Calculated properties

h-boron nitride [P6₃/mmc], complex formed by C on the B site and a B monovacancy, defect charge 0, spin quantum number S = 1, quasi-Cs symmetry, lattice fixed at experiment; r2SCAN on HSE06 geometries (remark: not fully relaxed); sum of B atomic spin populations 0.02 electrons; sum of C atomic spin populations -0.01 electrons; sum of N atomic spin populations 1.99 electrons